{"formula": "the reaction SiCl3F* → SiCl3* + F* on Ni/Si-terminated NiSi(111)", "xc": "RPBE//rev-vdW-DF2", "remark": "the path may rise further; only an estimate, as no saddle converged; the reactant is unbound in this method, so this means little", "transition-state energy relative to the adsorbed reactant [eV]": 1.34}
{"formula": "e + YI2(OH) → OH + YI2+ + 2e (dissociative ionization, gas phase)", "xc": "ωB97M-V//ωB97X-D3(BJ)", "remark": "not checked against measurements", "thermochemical reaction threshold ΔE(0 K) [eV]": 12.16}
{"formula": "the gas-phase dissociative ionization e⁻ + HCOF → FCO + H⁺ + 2 e⁻", "xc": "PBE0-D3(BJ)//ωB97X-D3(BJ)", "remark": "not checked against measurements", "thermochemical reaction threshold ΔE(0 K) [eV]": 17.81}
{"formula": "neutral aqueous hydrolysis of Si(OH)3–OSiH3 (a cluster mimicking SiO2) at the Si–O bond", "case": "6 further explicit waters, in pure water, associative path", "xc": "PBE0-D3(BJ)/SMD//B3LYP-D4", "remark": "this method missed its lab check; in ωB97M-V/SMD it lies below a neighboring minimum, so is no barrier from that side", "ΔG at 25 °C from the separated reactants to the first transition state (Si–O bond formation with hydrogen transfer) [kJ mol⁻¹]": 59.2, "ΔG‡(TS2, H transfer) measured from the separated reactants at 25 °C [kJ mol⁻¹]": 69.9, "free energy at 25 °C of the third activated complex (cleavage of the Si-O bond) with the separated reactants taken as zero [kJ mol⁻¹]": 72.0}
{"formula": "freestanding InSe monolayer with one Se atom replaced by NH", "xc": "rev-vdW-DF2", "remark": "a lower bound, as the guest's own compounds aren't counted; not checked against measurements", "E_f(q=0) under In-rich conditions with N and H from N2 and H2 gas, respectively [eV]": -0.20, "E_f(q=0) under Se-rich conditions with N and H from N2 and H2 gas, respectively [eV]": 0.69}
{"formula": "β-Si3N4(0001) functionalized with NH2 at 6.0/nm² and NH at 6.0/nm²", "case": "band of the Si-I stretch of I bonded to Si (mixed with the skeletal bend at SiH2 bonded to I and N; one mode per cell) at the reacting site after the step N-H* + SiH2I2 → N-SiH2I* + HI, 1.5 nm² cell", "xc": "r2SCAN+rVV10", "remark": "the product may have lower forms; less sure, as it couples to atoms that were held", "band composition (share of the assigned motion) [%]": 56}
{"formula": "•Ga≡N3 defect near the Al2SiO5/GaN(0001) interface", "case": "0.9 Å into the GaN from interface 1, the Ga face, (0001), of GaN against Al2SiO5, total charge 0, reaction: Ga• + H2 → Ga-H + H", "xc": "DFT (r2SCAN)", "remark": "one path at one site in one model; the end was held apart, and is no minimum; the released atom ends up bonded, not free; not checked against measurements", "reverse activation energy [eV]": 0.19, "reaction energy, ΔE [eV]": 0.43}
{"formula": "amorphous SiO2 with 4.1 OH per nm²", "case": "band of the Si-O stretch of OH bonded to Si (mixed with the bend of OH bonded to Si; motion of the slab's own bonds; the higher in wavenumber of 2 such; one mode per cell) at the reacting site after the step O-H* + HfCl4 → O-HfCl3* + HCl, 1.5 nm² cell", "xc": "DFT-PBEsol", "remark": "one small patch, and a learned potential made the glass; the product may have lower forms", "bond length averaged over the stretching bonds [Å]": 1.599}
{"formula": "the aqueous cleavage of the Ge-H bond of Ge(SiH3)F2-H (a cluster model of SiGe) by water", "case": "3 further explicit waters, in pure water, associative path", "xc": "ωB97M-V/SMD//B3LYP-D4", "remark": "this method missed its lab check; ωB97M-V's barriers for Ge and SiGe are far above those from measured etch rates", "gas-phase electronic energy component of the Gibbs free energy of activation at 25 °C [kJ mol⁻¹]": 66.2, "implicit solvation contribution to the free energy barrier at 25 °C [kJ mol⁻¹]": 14.9, "ΔZPE term of the free-energy barrier ΔG‡ at 25 °C [kJ mol⁻¹]": -6.0, "thermal enthalpy part of the Gibbs energy barrier at 25 °C [kJ mol⁻¹]": -0.4, "entropic barrier −TΔS‡ at 25 °C [kJ mol⁻¹]": 44.2}
{"formula": "IrAl", "sg": "Pm-3m", "case": "free-standing 0.59 nm diameter [100] nanowire, 6 atoms per repeat, as Al3Ir3", "xc": "PBEsol on rescaled r2SCAN geometries", "remark": "functionals differ widely on its moments; its moments gain little, and may vanish with more k-points", "highest atom-resolved magnetic moment [Bohr magnetons]": 0.00}
{"formula": "the reaction TiF2* → TiF* + F* on N/Ti-terminated TiN(100)", "xc": "rev-vdW-DF2", "remark": "this method puts whole depositions too far uphill", "ΔE_r (each adsorbed species calculated separately) [eV]": 1.51}
{"formula": "anation of aqueous [Mn(H2O)6]²⁺ by Cl⁻ yielding [MnCl(H2O)5]⁺ + H2O", "xc": "PBE0-D3(BJ)/SMD//B3LYP-D4 with no outer waters", "remark": "the same calculation in ωB97M-V/SMD missed its lab check; the method's mean absolute error on like measurements is 8.8 log units", "binding constant expressed as log10 K at 25 °C": 8.7}